formula  system  functional  remark  effective coordination number of Ti  largest displacement of Ti from its ideal site [Å]  mean bond length of Sn [Å]  shortest bond of Sn [Å]  effective coordination number of Sn  largest displacement of Sn from its ideal site [Å]
Ruddlesden-Popper phase Sr₄Ti₃O₁₀ with 2 Sn substituted for Ti in a cell of 2 formula units  lowest arrangement found, stress-free, space group Cmce  r2SCAN+rVV10  not checked against measurements; the Ruddlesden-Popper cell can't hold tilts that may lower it; functionals give different space groups  6  0.11  2.036  2.019  6  0.00